Relaxed structures from a DFT study of interstitial Be at the B core of the 90° Shockley partial in BAs (F-43m)

They can include metastable forms and reference structures, such as a clean host or a free molecule. Learned potentials proposed many of the starting structures, and made any amorphous part.

The defect in the dipole's cell (As288B288Be), relaxed in r2SCAN:
577
Lattice="16.5858 -16.6472 0.0114 18.557 16.6472 -0.0169 0 0 13.5337" pbc="T T T"
As 17.328 -14.204 0.034
B 19.237 -13.49 0.036
As 13.285 -11.448 0.022
As 19.15 -11.419 0.025
B 15.237 -10.741 0.024
B 21.065 -10.695 0.02
As 9.283 -8.687 0.021
As 15.204 -8.66 0.017
As 21.038 -8.642 0.014
B 11.257 -7.972 0.007
B 17.161 -7.966 0.017
As 17.183 -5.89 0.013
As 22.986 -5.907 0.005
B 24.932 -5.257 0.019
B 7.259 -5.191 0.018
B 13.27 -5.185 0.006
B 19.145 -5.199 0.011
As 24.967 -3.209 0.027
As 30.64 -3.219 0
As 7.191 -3.105 0.015
As 13.357 -3.101 0.003
As 19.231 -3.125 0.01
B 3.22 -2.428 0.036
B 15.368 -2.42 0.007
B 21.203 -2.444 0.004
As 32.346 -0.377 -0.003
As 15.591 -0.346 0.013
B 0.992 0.356 0.045
B 17.57 0.35 0.007
As 17.793 2.423 0.008
As 29.993 2.367 0.021
As 6.482 2.524 0.015
As 12.055 2.546 -0.001
B 25.824 3.011 0.028
B 19.783 3.117 0.008
B 31.934 3.121 0.017
B 13.996 3.173 0
As 25.847 5.127 0.014
As 14.07 5.224 0.003
As 19.887 5.192 0.008
B 27.84 5.838 0.008
B 16.016 5.901 0.003
B 21.871 5.872 0.012
As 10.25 7.983 -0.006
As 16.049 7.962 0.005
As 21.904 7.958 0.01
B 12.191 8.636 0.009
B 23.874 8.647 0.014
B 17.992 8.659 0.005
As 12.184 10.672 0.023
As 17.975 10.731 0.005
As 23.858 10.743 0.009
B 14.103 11.377 -0.004
B 19.915 11.432 0.007
As 19.84 13.508 0.01
B 15.941 14.179 -0.001
B 26.907 -2.585 0.09
As 2.996 -0.337 0.083
B 6.822 0.439 0.129
B 11.842 0.506 0.064
As 27.191 -0.585 0.337
B 10.267 0.35 0.335
Be 8.824 0.58 1.459
As 10.308 -3.014 1.613
As 29.471 -0.547 1.596
As 9.202 2.669 1.607
As 14.409 -14.218 1.718
B 16.333 -13.501 1.722
As 16.236 -11.429 1.715
As 22.035 -11.384 1.705
B 12.256 -10.789 1.712
B 18.171 -10.728 1.715
As 12.238 -8.678 1.704
As 18.138 -8.657 1.708
As 23.925 -8.63 1.684
B 8.291 -7.974 1.715
B 14.213 -7.974 1.709
B 20.078 -7.955 1.706
B 25.872 -7.996 1.697
As 25.873 -5.967 1.706
As 8.291 -5.85 1.707
As 14.234 -5.881 1.706
As 20.099 -5.891 1.703
B 27.808 -5.325 1.739
B 16.217 -5.196 1.706
B 22.047 -5.208 1.699
B 10.281 -5.135 1.657
As 4.25 -3.103 1.729
As 16.304 -3.117 1.707
As 22.122 -3.142 1.701
B 29.705 -2.573 1.7
B 24.076 -2.483 1.714
B 6.216 -2.373 1.746
B 12.39 -2.367 1.673
B 18.293 -2.426 1.702
As 18.494 -0.353 1.693
As 24.254 -0.402 1.698
As 12.715 -0.303 1.737
B 20.497 0.341 1.679
B 33.238 0.344 1.694
B 14.688 0.359 1.713
As 14.89 2.436 1.696
As 20.746 2.41 1.693
As 3.636 2.462 1.722
B 28.872 2.973 1.707
B 16.856 3.124 1.698
B 22.783 3.072 1.698
B 5.51 3.205 1.711
B 11.135 3.248 1.68
As 28.829 5.111 1.7
As 16.959 5.196 1.696
As 22.857 5.162 1.699
As 11.185 5.282 1.688
B 24.859 5.827 1.717
B 13.126 5.92 1.694
B 18.923 5.89 1.697
B 7.352 5.991 1.655
As 24.876 7.947 1.706
As 13.151 7.963 1.701
As 18.962 7.966 1.697
B 15.084 8.651 1.696
B 20.923 8.661 1.699
As 15.07 10.709 1.697
As 20.91 10.745 1.7
B 16.992 11.417 1.696
B 22.867 11.453 1.703
As 16.92 13.486 1.692
B 18.832 14.199 1.698
As 18.622 16.291 1.707
As 27.81 -3.305 1.776
B 3.967 0.388 1.782
As 26.744 2.309 1.761
As 6.057 -0.268 1.908
B 26.219 0.282 1.883
As 9.765 -0.305 3.204
B 9.385 -2.348 3.339
B 30.29 0.304 3.334
B 8.297 3.373 3.327
As 17.331 -14.204 3.414
B 19.238 -13.487 3.421
As 13.284 -11.454 3.402
As 19.149 -11.42 3.407
B 15.236 -10.745 3.403
B 21.066 -10.71 3.403
As 9.28 -8.692 3.404
As 15.205 -8.664 3.399
As 21.037 -8.654 3.396
B 11.25 -7.962 3.391
B 17.162 -7.968 3.398
B 22.966 -7.963 3.385
As 17.185 -5.893 3.394
As 22.975 -5.924 3.391
As 11.259 -5.844 3.377
B 24.917 -5.296 3.393
B 13.254 -5.167 3.397
B 19.146 -5.198 3.393
B 7.304 -5.127 3.41
As 24.944 -3.271 3.402
As 30.644 -3.207 3.407
As 13.313 -3.072 3.403
As 19.233 -3.126 3.391
As 7.292 -2.995 3.418
B 3.201 -2.433 3.412
B 15.343 -2.412 3.399
B 21.197 -2.437 3.391
As 21.378 -0.365 3.383
As 32.303 -0.38 3.363
As 2.978 -0.34 3.43
As 15.552 -0.338 3.427
B 23.339 0.295 3.386
B 1 0.357 3.401
B 11.737 0.383 3.398
B 17.562 0.352 3.401
As 17.794 2.424 3.388
As 23.72 2.357 3.418
As 29.974 2.375 3.382
As 11.996 2.464 3.369
As 6.449 2.58 3.432
B 13.956 3.131 3.382
B 19.787 3.115 3.384
B 31.928 3.115 3.385
As 25.843 5.118 3.431
As 14.051 5.2 3.385
As 19.89 5.193 3.386
As 8.304 5.364 3.355
B 27.839 5.83 3.399
B 16.004 5.886 3.386
B 21.876 5.875 3.388
B 10.244 5.972 3.378
As 10.252 7.998 3.386
As 16.042 7.952 3.387
As 21.911 7.967 3.389
B 12.194 8.64 3.398
B 17.986 8.652 3.388
B 23.888 8.665 3.394
As 12.189 10.672 3.413
As 17.971 10.725 3.387
As 23.883 10.775 3.392
B 14.104 11.385 3.395
B 19.908 11.426 3.39
As 19.83 13.502 3.388
B 15.943 14.182 3.383
B 26.857 -2.602 3.47
B 25.815 2.998 3.466
As 26.653 -0.598 3.683
B 6.922 0.588 3.766
B 8.543 0.57 4.539
As 24.277 -0.522 5.011
As 9.171 2.545 4.956
As 14.396 -14.222 5.098
B 16.325 -13.508 5.104
As 16.232 -11.434 5.098
As 22.027 -11.373 5.108
B 12.28 -10.757 5.093
B 18.166 -10.733 5.098
As 12.253 -8.663 5.083
As 18.133 -8.662 5.091
As 23.926 -8.623 5.082
B 8.286 -7.979 5.097
B 14.221 -7.966 5.087
B 20.072 -7.964 5.087
B 25.872 -7.979 5.088
As 8.288 -5.859 5.097
As 14.241 -5.879 5.082
As 20.09 -5.903 5.085
As 25.874 -5.947 5.095
B 27.811 -5.301 5.116
B 16.221 -5.196 5.083
B 22.032 -5.225 5.082
B 10.275 -5.149 5.082
As 27.804 -3.27 5.142
As 22.099 -3.174 5.082
As 4.22 -3.125 5.098
As 16.309 -3.12 5.081
As 10.293 -3.039 5.067
B 24.036 -2.541 5.081
B 29.67 -2.504 5.088
B 6.153 -2.372 5.103
B 12.336 -2.359 5.114
B 18.295 -2.424 5.079
As 18.493 -0.35 5.082
As 29.507 -0.409 5.06
B 20.469 0.347 5.072
B 33.241 0.343 5.064
B 3.836 0.375 5.143
B 14.572 0.368 5.125
As 26.986 2.33 5.147
As 14.875 2.436 5.081
As 20.728 2.417 5.081
As 3.624 2.466 5.108
B 16.851 3.12 5.076
B 22.747 3.095 5.084
B 28.953 3.076 5.096
B 5.501 3.228 5.119
B 11.115 3.181 5.06
As 11.169 5.24 5.064
As 16.957 5.194 5.078
As 22.844 5.176 5.085
As 28.878 5.164 5.086
B 24.843 5.848 5.099
B 13.115 5.9 5.078
B 18.923 5.885 5.078
B 7.351 5.996 5.062
As 13.145 7.951 5.085
As 18.961 7.961 5.079
As 24.869 7.955 5.089
B 15.083 8.638 5.079
B 20.92 8.653 5.081
As 15.073 10.694 5.078
As 20.903 10.735 5.08
B 16.993 11.416 5.079
B 22.855 11.439 5.083
As 16.926 13.489 5.076
B 18.84 14.199 5.082
As 18.641 16.292 5.077
As 5.783 -0.287 5.211
As 12.488 -0.267 5.208
B 27.552 0.295 5.263
As 8.646 -0.264 6.482
B 9.13 -2.334 6.682
As 21.4 -0.367 6.747
B 23.404 0.299 6.716
B 30.42 0.3 6.732
B 8.334 3.272 6.687
As 8.313 5.3 6.732
As 17.323 -14.205 6.802
B 19.23 -13.491 6.805
As 13.286 -11.449 6.788
As 19.146 -11.419 6.793
B 15.237 -10.742 6.79
B 21.059 -10.691 6.79
As 9.28 -8.691 6.788
As 15.205 -8.662 6.782
As 21.036 -8.639 6.782
B 11.256 -7.978 6.774
B 17.161 -7.967 6.782
B 22.969 -7.945 6.772
As 11.275 -5.873 6.758
As 17.183 -5.892 6.777
As 22.984 -5.903 6.776
B 24.931 -5.258 6.788
B 7.254 -5.177 6.787
B 13.266 -5.184 6.773
B 19.143 -5.199 6.776
As 24.963 -3.211 6.791
As 30.644 -3.221 6.765
As 7.186 -3.084 6.786
As 13.347 -3.096 6.767
As 19.229 -3.126 6.773
B 3.211 -2.43 6.804
B 15.36 -2.418 6.769
B 21.195 -2.439 6.768
As 32.362 -0.377 6.762
As 15.574 -0.343 6.771
B 0.988 0.354 6.816
B 17.558 0.351 6.762
As 17.789 2.423 6.769
As 23.732 2.361 6.752
As 29.998 2.368 6.786
As 6.479 2.498 6.795
As 12.059 2.555 6.784
B 25.816 2.996 6.79
B 19.778 3.118 6.771
B 31.937 3.122 6.783
B 13.997 3.177 6.768
As 25.844 5.118 6.779
As 14.073 5.227 6.771
As 19.885 5.192 6.773
B 27.836 5.833 6.774
B 16.017 5.903 6.77
B 21.869 5.873 6.777
B 10.244 5.953 6.754
As 10.249 7.984 6.76
As 16.05 7.963 6.772
As 21.902 7.958 6.776
B 12.19 8.64 6.779
B 23.873 8.649 6.781
B 17.992 8.659 6.771
As 12.183 10.68 6.793
As 17.975 10.73 6.772
As 23.857 10.745 6.778
B 14.106 11.377 6.763
B 19.913 11.43 6.774
As 19.836 13.506 6.778
B 15.945 14.179 6.766
B 26.902 -2.588 6.855
As 2.979 -0.339 6.851
B 6.716 0.4 6.888
B 11.6 0.571 7.038
As 27.161 -0.59 7.111
B 9.959 0.57 7.768
As 29.469 -0.547 8.319
As 9.325 2.549 8.308
B 10.284 -5.137 8.42
As 10.311 -3.018 8.358
B 12.395 -2.359 8.439
As 24.208 -0.405 8.442
B 20.464 0.343 8.44
B 11.177 3.31 8.447
B 7.354 5.98 8.42
As 14.406 -14.218 8.486
B 16.33 -13.503 8.491
As 16.234 -11.431 8.482
As 22.031 -11.384 8.469
B 12.255 -10.794 8.478
B 18.167 -10.729 8.482
As 12.239 -8.685 8.469
As 18.135 -8.658 8.474
As 23.927 -8.637 8.451
B 8.29 -7.972 8.48
B 14.213 -7.979 8.473
B 20.074 -7.955 8.473
B 25.873 -7.998 8.464
As 25.873 -5.971 8.471
As 14.237 -5.887 8.467
As 20.094 -5.892 8.469
As 8.292 -5.846 8.47
B 27.804 -5.316 8.514
B 16.217 -5.2 8.468
B 22.041 -5.207 8.466
As 27.799 -3.288 8.548
As 4.24 -3.107 8.497
As 16.305 -3.121 8.464
As 22.11 -3.143 8.464
B 29.7 -2.573 8.462
B 24.062 -2.489 8.477
B 6.192 -2.366 8.513
B 18.29 -2.427 8.462
As 18.483 -0.352 8.453
As 12.74 -0.285 8.497
B 33.236 0.344 8.466
B 14.706 0.364 8.474
As 26.731 2.302 8.529
As 14.901 2.44 8.46
As 20.735 2.411 8.459
As 3.63 2.459 8.487
B 28.87 2.971 8.472
B 16.862 3.127 8.463
B 22.772 3.078 8.461
B 5.502 3.21 8.466
As 28.826 5.108 8.464
As 16.963 5.198 8.462
As 22.853 5.165 8.466
As 11.202 5.314 8.459
B 24.857 5.825 8.481
B 13.14 5.937 8.462
B 18.925 5.891 8.464
As 24.876 7.947 8.471
As 13.158 7.974 8.469
As 18.963 7.967 8.465
B 15.089 8.658 8.464
B 20.922 8.661 8.466
As 15.072 10.713 8.464
As 20.908 10.743 8.468
B 16.994 11.419 8.463
B 22.862 11.452 8.47
As 16.921 13.486 8.46
B 18.832 14.199 8.468
As 18.621 16.29 8.481
B 3.945 0.379 8.553
As 5.992 -0.268 8.655
B 26.172 0.275 8.658
As 9.878 -0.242 9.767
B 8.337 3.29 10.027
B 22.963 -7.966 10.145
As 11.267 -5.853 10.132
B 9.415 -2.306 10.058
As 21.345 -0.366 10.141
As 32.282 -0.384 10.124
B 23.3 0.301 10.118
B 30.248 0.302 10.09
As 29.966 2.375 10.147
As 12.032 2.485 10.128
As 8.323 5.314 10.088
B 10.246 5.974 10.142
B 15.939 14.18 10.149
As 17.328 -14.204 10.183
B 19.234 -13.488 10.185
As 13.281 -11.456 10.17
As 19.146 -11.421 10.174
B 15.234 -10.747 10.171
B 21.063 -10.711 10.166
As 9.28 -8.693 10.168
As 15.204 -8.666 10.165
As 21.034 -8.655 10.162
B 11.253 -7.968 10.154
B 17.16 -7.97 10.165
As 17.183 -5.895 10.16
As 22.97 -5.93 10.153
B 24.913 -5.312 10.156
B 13.262 -5.177 10.156
B 19.142 -5.2 10.16
B 7.311 -5.115 10.172
As 24.927 -3.294 10.159
As 30.639 -3.205 10.173
As 13.333 -3.086 10.151
As 19.226 -3.129 10.155
As 7.302 -2.975 10.169
B 3.199 -2.433 10.182
B 15.36 -2.415 10.158
B 21.187 -2.44 10.154
As 2.976 -0.339 10.209
As 15.601 -0.341 10.171
B 0.997 0.357 10.18
B 11.822 0.402 10.174
B 17.583 0.351 10.162
As 17.8 2.425 10.155
As 23.709 2.36 10.18
As 6.452 2.576 10.165
B 25.811 3 10.234
B 13.98 3.144 10.151
B 19.789 3.119 10.153
B 31.924 3.112 10.152
As 25.84 5.119 10.197
As 14.064 5.209 10.151
As 19.892 5.196 10.155
B 27.837 5.829 10.164
B 16.012 5.892 10.154
B 21.877 5.879 10.156
As 10.249 7.998 10.154
As 16.046 7.956 10.154
As 21.913 7.97 10.156
B 12.194 8.64 10.164
B 17.989 8.655 10.156
B 23.89 8.669 10.16
As 12.188 10.672 10.181
As 17.972 10.727 10.155
As 23.888 10.782 10.157
B 14.102 11.386 10.162
B 19.909 11.427 10.158
As 19.83 13.502 10.158
B 26.826 -2.595 10.255
B 6.886 0.574 10.431
As 26.515 -0.59 10.526
B 8.535 0.581 11.037
As 24.235 -0.56 11.699
As 9.174 2.533 11.711
As 12.253 -8.663 11.85
As 23.928 -8.632 11.831
As 14.243 -5.881 11.848
B 10.29 -5.151 11.829
B 22.03 -5.233 11.846
As 22.085 -3.184 11.845
As 16.314 -3.121 11.849
As 10.33 -3.039 11.789
B 24.027 -2.574 11.839
B 18.299 -2.425 11.85
As 29.48 -0.413 11.827
B 20.475 0.348 11.844
B 33.22 0.342 11.831
As 14.895 2.438 11.845
B 16.863 3.124 11.846
B 11.121 3.176 11.812
As 11.169 5.24 11.827
As 16.963 5.197 11.846
B 13.118 5.898 11.842
B 18.927 5.889 11.847
B 7.357 5.982 11.796
As 18.964 7.964 11.847
B 15.083 8.639 11.845
B 20.923 8.656 11.849
As 15.072 10.695 11.845
As 20.907 10.739 11.848
B 16.992 11.417 11.846
B 22.861 11.443 11.849
As 16.923 13.489 11.844
B 18.838 14.2 11.849
As 18.63 16.291 11.845
As 14.391 -14.222 11.866
B 16.323 -13.508 11.872
As 16.23 -11.435 11.866
As 22.03 -11.374 11.865
B 12.279 -10.757 11.861
B 18.165 -10.734 11.865
As 18.132 -8.663 11.859
B 8.291 -7.977 11.861
B 14.222 -7.967 11.855
B 20.071 -7.966 11.854
B 25.871 -7.982 11.854
As 25.873 -5.952 11.862
As 8.296 -5.854 11.856
As 20.087 -5.906 11.852
B 27.809 -5.305 11.882
B 16.223 -5.197 11.851
As 27.797 -3.274 11.912
As 4.229 -3.119 11.863
B 29.661 -2.506 11.854
B 6.17 -2.368 11.867
B 12.385 -2.37 11.862
As 18.499 -0.351 11.856
As 12.661 -0.292 11.886
B 3.862 0.382 11.918
B 14.665 0.361 11.859
As 26.982 2.341 11.919
As 20.73 2.418 11.851
As 3.629 2.468 11.868
B 22.749 3.095 11.853
B 28.951 3.078 11.864
B 5.507 3.226 11.863
As 22.846 5.178 11.853
As 28.877 5.165 11.853
B 24.845 5.852 11.866
As 13.145 7.949 11.85
As 24.872 7.958 11.855
As 5.827 -0.271 11.971
B 27.517 0.297 12.047
As 8.707 -0.406 12.914
B 9.161 -2.415 13.414
B 8.316 3.317 13.435
B 22.972 -7.952 13.53
As 11.277 -5.865 13.523
As 21.435 -0.374 13.501
B 23.483 0.303 13.481
B 30.396 0.294 13.51
As 23.752 2.37 13.515
As 8.306 5.328 13.479
B 10.243 5.951 13.517
